DFT results

## HfPtSi [F-43m], on the lattice of TiPtSi
PBEsol results
nearest-neighbor distance averaged over all atoms: 2.529 Å
mean distance d_avg of the 4 nearest atoms from the Hf site: 2.529 Å

## AlNbSe2Te2, 2D sheet
PBEsol results
nearest-neighbor distance averaged over all atoms: 2.612 Å
thickness between the outermost atoms: 3.438 Å
a: 3.350 Å
unit-cell parameter b: 6.763 Å
mean distance d_avg of the 6 nearest atoms from the Nb site: 2.691 Å

## AgC6 [P6/mmm]
PBEsol results
nearest-neighbor distance averaged over all atoms: 1.686 Å
a: 4.249 Å
mean distance d_avg of the 12 nearest atoms from the Ag site: 3.310 Å

## Pt3NiTe4 [R3m], -3.6% uniaxial strain along [11-20], other dimensions held
rev-vdW-DF2 results
nearest-neighbor distance averaged over all atoms: 2.567 Å
shortest bond length from Ni to its first coordination sphere: 2.480 Å
longest Ni bond length in the first coordination shell: 2.592 Å

## CrMnTe2 [P-3m1], on the lattice of CrFeTe2
PBEsol results
nearest-neighbor distance averaged over all atoms: 2.664 Å
mean distance d_avg of the 8 nearest atoms from the Mn site: 2.664 Å

## VTaO4 [R-3m], on the lattice of LuTaO4
PBE results
nearest-neighbor distance averaged over all atoms: 2.146 Å
mean distance d_avg of the 8 nearest atoms from the V site: 2.287 Å

## 2H-ZnS, +2% biaxial strain in the (0001) plane, other dimensions held
PBE results
nearest-neighbor distance averaged over all atoms: 2.383 Å
shortest bond length from S to its first coordination sphere: 2.383 Å
longest S bond length in the first coordination shell: 2.393 Å

## half-Heusler TaFeSb [F-43m], +1% biaxial strain in the (001) plane, other dimensions held
PBEsol results
nearest-neighbor distance averaged over all atoms: 2.567 Å
shortest bond length from Ta to its first coordination sphere: 2.567 Å
longest Ta bond length in the first coordination shell: 2.567 Å

## FeCoGa2 [P4/mmm], -3.6% uniaxial strain along [110], other dimensions held
PBEsol results
nearest-neighbor distance averaged over all atoms: 2.404 Å
shortest bond length from Fe to its first coordination sphere: 2.403 Å
longest Fe bond length in the first coordination shell: 2.462 Å

## Au3Cd [P63/mmc]
PBE results
remark: doubtful
nearest-neighbor distance averaged over all atoms: 2.956 Å

## ZrSe2, 2D sheet, +6% uniaxial strain in its plane, at right angles to a shortest lattice vector, other dimensions held
PBEsol results
nearest-neighbor distance averaged over all atoms: 2.684 Å
thickness between the outermost atoms: 3.054 Å
shortest bond length from Zr to its first coordination sphere: 2.684 Å
longest Zr bond length in the first coordination shell: 2.731 Å

## HfZrTi2Se8 [P3m1], +2% biaxial strain in the (0001) plane, other dimensions held
r2SCAN+D3(BJ) results
nearest-neighbor distance averaged over all atoms: 2.633 Å
shortest bond length from Ti to its first coordination sphere: 2.594 Å
longest Ti bond length in the first coordination shell: 2.594 Å

## BN, sheet, +1% biaxial strain in its plane
PBEsol results
nearest-neighbor distance averaged over all atoms: 1.461 Å
thickness between the outermost atoms: 0.000 Å
shortest bond length from B to its first coordination sphere: 1.461 Å
longest B bond length in the first coordination shell: 1.461 Å

## AsGaSe2Te, 2D sheet, +1.5% biaxial strain in its plane
PBEsol results
nearest-neighbor distance averaged over all atoms: 2.624 Å
thickness between the outermost atoms: 6.298 Å
shortest bond length from Ga to its first coordination sphere: 2.591 Å
longest Ga bond length in the first coordination shell: 2.780 Å

## WC [P63mc], on the lattice of WN
PBE results
nearest-neighbor distance averaged over all atoms: 2.014 Å
mean distance d_avg of the 4 nearest atoms from the C site: 2.061 Å

## ordered PtSe0.5Te0.5, 2D sheet
LDA results
nearest-neighbor distance averaged over all atoms: 2.502 Å
thickness between the outermost atoms: 3.914 Å
a: 3.804 Å
mean distance d_avg of the 3 nearest atoms from the Se site: 2.431 Å

## Ba2ScNbO6 [P4/mmm], +3% uniaxial strain along [110], other dimensions held
r2SCAN results
nearest-neighbor distance averaged over all atoms: 2.192 Å
shortest bond length from Sc to its first coordination sphere: 2.089 Å
longest Sc bond length in the first coordination shell: 2.217 Å

## YSc2GaN4 [R-3m], on the lattice of YSc2InN4
r2SCAN results
nearest-neighbor distance averaged over all atoms: 2.306 Å
mean distance d_avg of the 6 nearest atoms from the Ga site: 2.258 Å

## HfPtS4 [P3m1], on the lattice of HfSnS4
r2SCAN+D3(BJ) results
nearest-neighbor distance averaged over all atoms: 2.477 Å
mean distance d_avg of the 6 nearest atoms from the Pt site: 2.413 Å

## SmSbTe [P4/nmm], +3% biaxial strain in the (110) plane, other dimensions held
PBE results
nearest-neighbor distance averaged over all atoms: 3.161 Å
shortest bond length from Sm to its first coordination sphere: 3.189 Å
longest Sm bond length in the first coordination shell: 3.575 Å

## GaSb-I
r2SCAN results
nearest-neighbor distance averaged over all atoms: 2.657 Å
a: 6.137 Å
mean distance d_avg of the 4 nearest atoms from the Sb site: 2.657 Å
measured: a = 6.094 Å (300 K)

## ordered SnS1.25Se0.75, 2D sheet, -1% uniaxial strain in its plane, at right angles to a shortest lattice vector
LDA results
nearest-neighbor distance averaged over all atoms: 2.575 Å
thickness between the outermost atoms: 3.070 Å
shortest bond length from Sn to its first coordination sphere: 2.541 Å
longest Sn bond length in the first coordination shell: 2.663 Å
in-plane lateral strain: 0.261 %

## YSi2 [P6/mmm], on the lattice of YGa2
PBEsol results
nearest-neighbor distance averaged over all atoms: 2.648 Å

## LiNbO2 [P63/mmc], +1% biaxial strain in the (0001) plane, other dimensions held
PBE results
nearest-neighbor distance averaged over all atoms: 2.149 Å
shortest bond length from Li to its first coordination sphere: 2.147 Å
longest Li bond length in the first coordination shell: 2.147 Å

## PbSc2ZrO6 [P21/c], on the lattice of CaSc2ZrO6
PBEsol results
nearest-neighbor distance averaged over all atoms: 2.041 Å
mean distance d_avg of the 4 nearest atoms from the Pb site: 2.318 Å

## ordered Hf0.75Zr0.25O2 [Pmm2], +3% uniaxial strain along [010], other dimensions held
PBE results
nearest-neighbor distance averaged over all atoms: 2.074 Å
shortest bond length from O to its first coordination sphere: 2.063 Å
longest O bond length in the first coordination shell: 2.107 Å

## ordered Hf0.5Zr0.5Si1.5Ge0.5 [Cm], on the lattice of HfTiSi3Ge
r2SCAN results
nearest-neighbor distance averaged over all atoms: 2.532 Å
mean distance d_avg of the 10 nearest atoms from the Zr site: 2.756 Å

## gahnite (ZnAl2O4), +2.25% uniaxial strain along [111], other dimensions held
PBEsol results
nearest-neighbor distance averaged over all atoms: 1.938 Å
shortest bond length from Al to its first coordination sphere: 1.928 Å
longest Al bond length in the first coordination shell: 1.941 Å

## CrMoN2 [Pmm2], -1.5% biaxial strain in the (001) plane, other dimensions held
PBEsol results
nearest-neighbor distance averaged over all atoms: 2.052 Å
shortest bond length from N to its first coordination sphere: 2.035 Å
longest N bond length in the first coordination shell: 2.102 Å

## BiSb3S3Te3, sheet, +1.5% biaxial strain in its plane
PBE results
nearest-neighbor distance averaged over all atoms: 2.836 Å
thickness between the outermost atoms: 7.059 Å
shortest bond length from Bi to its first coordination sphere: 2.870 Å
longest Bi bond length in the first coordination shell: 3.138 Å

## ordered Ga1.5Al0.5O3 [Cm], +1% biaxial strain in the (100) plane, other dimensions held
PBE results
nearest-neighbor distance averaged over all atoms: 1.888 Å
shortest bond length from O to its first coordination sphere: 1.866 Å
longest O bond length in the first coordination shell: 2.121 Å

## Ca3Hf3Al2C2 [P-4m2], +1% uniaxial strain along [110], other dimensions held
PBE results
nearest-neighbor distance averaged over all atoms: 2.501 Å
shortest bond length from C to its first coordination sphere: 2.178 Å
longest C bond length in the first coordination shell: 2.560 Å